{"compound": "P-3m1 Pr2O2Se(01-11) on I-42d CuGaS2(101)", "method": "r2SCAN+rVV10 with HSE06 band edges", "remark": "4f levels left out", "valence band offset ΔEv (positive if lower in the substrate) [eV]": -0.0115, "conduction band offset ΔEc (positive if lower in the substrate) [eV]": 0.807}
{"compound": "film of Sn(110) on PtSb(101̄0)", "method": "r2SCAN+rVV10", "work of separation [J/m2]": 1.19, "shortest nearest-neighbour distance across the interface [Å]": 2.75, "V_CPD [eV]": -0.0764}
{"compound": "palmierite-type Ba3Nb2O8", "space_group": "R-3m", "method": "r2SCAN", "theoretical bandgap [eV]": 5.27}
{"compound": "film of CuInS₂(101) on InAs(110)", "method": "r2SCAN+rVV10", "work of separation [J/m2]": 0.828, "shortest nearest-neighbour distance across the interface [Å]": 2.57, "dipole potential step across the interface [eV]": 0.628}
{"compound": "Fm-3m Al(111) on Pbca HfO2(011)", "method": "r2SCAN+rVV10", "shortest nearest-neighbour distance across the interface [Å]": 1.85, "dipole potential step across the interface [eV]": 0.918}
{"compound": "film of CrB(010) on Sr₃Ti₂O₇(001)", "method": "r2SCAN+rVV10", "shortest nearest-neighbour distance across the interface [Å]": 2.13, "dipole potential step across the interface [eV]": 2.69}
{"compound": "Ti₂AlC/Si(110)", "method": "r2SCAN", "interface energy E_int [J/m2]": -0.199}
{"compound": "ZrO₂ with a Mo₃Ir metal gate", "method": "r2SCAN", "remark": "a learned potential made the glass; this method failed a lab check: effective work function on HfO₂", "effective metal work function [eV]": 4.04}